Simulation summary

compound	space group	case	method	remark	result
Pd5Ag7Sn3Sb	Pm	Pb substituting for Ag (site 6 of 7), 1 in 14	HSE06	-	ΔE_sub 0.65 eV
L12 AuCu3	Pm-3m	Co substituting for Au, 1 in 8	r2SCAN	-	a-axis lattice constant 3.717 Å; average bond length at the dopant site (12 nearest neighbors) 2.569 Å; atomic volume change ΔΩ/Ω0 -1.315 %
Al2VO5 (001)	Cmcm	slab thickness = 14.3 Å	PBEsol	-	WF 5.07 eV
CsCl-type RhIn	Pm-3m	Bi_Rh, site fraction 1/16	r2SCAN	-	a-axis lattice constant 3.243 Å; average bond length at the dopant site (8 nearest neighbors) 2.964 Å; atomic volume change ΔΩ/Ω0 3.719 %
HfZr4C4 (001)	I4/m	slab thickness = 9.3 Å	PBEsol	-	theoretical band gap 0.00 eV
BaAgCrTe3 (010)	P2_1/m	slab thickness = 8.5 Å	PBEsol+DMFT	-	largest local d moment surviving at long times in the paramagnet 3.579 μB; largest instantaneous d-shell magnetic moment 3.784 μB
SnGeSe3	P2_1/c	-	HSE06	-	theoretical band gap 1.49 eV
SrMgGe (100)	Pnma	slab thickness = 3.9 Å	r2SCAN	-	surface energy per unit area 0.96 J m⁻²
orthorhombic copper cadmium germanium selenide	-	Br_Se (site 3 of 3), site fraction 1/16	r2SCAN	-	a-axis lattice constant 8.158 Å; unit-cell parameter b 6.944 Å; c-axis lattice parameter 6.637 Å; average bond length at the dopant site (4 nearest neighbors) 2.705 Å; atomic volume change ΔΩ/Ω0 1.672 %
NaGeP	P63mc	(11-20) surface, 10.9 Å film	BEEF-vdW	-	conduction band minimum below the vacuum level 3.43 eV
Sc2RuBi	P4/mmm	-	OFR2	doubtful: it includes the strain energy of another functional's geometry	formation energy from the elements -0.55 eV per atom
MoPO4F	C2/c	-	PET-OMat-S (machine-learned potential)	doubtful: it relaxed to a cell whose proportions differ from the given one's by over 8%	cell volume per atom 14.0 A^3/atom